| crystal | space group | case | theory | remark | Seebeck coefficient at 900 K (doping 1e+18 per cm³) [μV/K] | Seebeck coefficient at 900 K (doping 1e+19 per cm³) [μV/K] | Seebeck coefficient at 900 K (doping 1e+20 per cm³) [μV/K] | Seebeck coefficient at 900 K (doping 1e+21 per cm³) [μV/K] |
|---|---|---|---|---|---|---|---|---|
| Y(SeO3)F | P21/m | holes | r2SCAN + SOC | - | 790 | 591 | 393 | 196 |
| Rb₂CuVS₄ | #70 | p-type conduction | r2SCAN + SOC | The undoped crystal's own electrons and holes change the coefficient by 10 μV/K or more up to 10¹⁸ per cm³ at 900 K, and the second set's often at heavier doping and lower temperature too. Those values hang on the gap, and on giving electrons and holes the same relaxation time. r2SCAN usually makes a gap too narrow. HSE06 gives these bands a gap of 2.32 eV | 785 | 604 | 406 | 208 |